Computed values

Compound  Space group  System  Functional  D(E) averaged from about 0.4 eV below to about 0.4 eV above EF [states/eV per atom]
B2 NiAl  Pm-3m  W substituting for Ni, 1 in 16  DFT-HSE06  0.333
ZrGa2-type TiAl2  -  Ru atom occupying a Ti lattice site, 1/12 substitution  DFT-r2SCAN  0.468